Simulation summary

With r2SCAN, we obtain for the Be(Ga)–C(O) center in beta-Ga2O3 (C2/m) (charge +3, at a 6-fold site of Ga and a 4-fold site of O, C1 but nearly Cs symmetry, local vibrational mode: the 2nd highest of 3) a share of the mode's kinetic energy (on the defect's C) of 0.54, a share of the mode's kinetic energy (on an O 1.29 Å from the defect's C, the higher in share of 2 such) of 0.24 and a share of the mode's kinetic energy (on an O 1.29 Å from the defect's C, the lower in share of 2 such) of 0.20.
Calculations on the C(Si)–S(O) center in α-quartz SiO2 (P3221) (charge +1, C1 symmetry, local vibrational mode: the 2nd highest of 2) with r2SCAN yield a share of the mode's kinetic energy (on the defect's C) of 0.67, a share of the mode's kinetic energy (on an O 1.28 Å from the defect's C) of 0.17, a share of the mode's kinetic energy (on an O 1.29 Å from the defect's C) of 0.10 and an angle of the motion from the c axis (for the defect's C) of 56 degrees.
Calculations on C on Si's site next to C on Si's site in β-Si3N4 (P63/m) (charge +1, Cs symmetry, local vibrational mode: the 5th highest of 5, mainly a stretch of N-C, in a phonon gap) with r2SCAN (remark: may lie within the host's longitudinal optical band) yield a share of the mode's kinetic energy (on an N 1.55 Å from the defect's C) of 0.40, a share of the mode's kinetic energy (on the defect's C with the longer distance to its nearest N) of 0.24, a share of the mode's kinetic energy (on an N 1.52 Å from the defect's C) of 0.04, a share of the mode's kinetic energy (on an N 1.46 Å from the defect's C) of 0.03, a share of the mode's kinetic energy (on an N 1.54 Å from the defect's C) of 0.03 and an angle of the motion from the c axis (for the defect's C with the longer distance to its nearest N) of 40 degrees.
With r2SCAN, we obtain for H(i) in CdTe (charge -1, C2v symmetry, local vibrational mode: the 2nd highest of 3) a share of the mode's kinetic energy (on the defect's H) of 0.99 and an angle of the motion from a ⟨100⟩ direction (for the defect's H) of 3 degrees.
Calculations on O(As) in CuAu-type In0.5Ga0.5As (In and Ga in alternate (001) planes (the real alloy is mostly random), charge +1, Cs symmetry, local vibrational mode: the 2nd highest of 2) with r2SCAN yield a share of the mode's kinetic energy (on the defect's O) of 0.94 and an angle of the motion from the c axis (for the defect's O) of 90 degrees.
With r2SCAN, we obtain for the P(Si)–H(i) center in zircon-type HfSiO4 (charge -2, C1 symmetry, local vibrational mode: the 2nd highest of 2, a bend or wag of H across its bonds to Si and Si) (remark: the structure may be metastable in r2SCAN) a share of the mode's kinetic energy (on the defect's H) of 0.96 and an angle of the motion from the c axis (for the defect's H) of 25 degrees.
Calculations on the Ge(Y)–N(O) center in cubic Y2O3 (Ia-3) (charge 0, C1 symmetry, local vibrational mode: the only one found about its light atoms, mainly a stretch of Ge-N) with r2SCAN (remark: the defect has a further local mode, which wasn't calculated) yield a share of the mode's kinetic energy (on the defect's N) of 0.81, a share of the mode's kinetic energy (on a Ge 1.83 Å from the defect's N) of 0.07, a share of the mode's kinetic energy (on an O 2.97 Å from the defect's N) of 0.03 and an angle of the motion from a ⟨111⟩ direction (for the defect's N) of 8 degrees.
With r2SCAN, we obtain for interstitial F next to interstitial H in zinc-blende SiGe (F-43m) (an ordered alloy, charge 0, C3v symmetry, local vibrational mode: the highest of 5, mainly a stretch of Ge-H) a share of the mode's kinetic energy (on the defect's H) of 0.99 and an angle of the motion from a ⟨111⟩ direction (for the defect's H) of 0 degrees.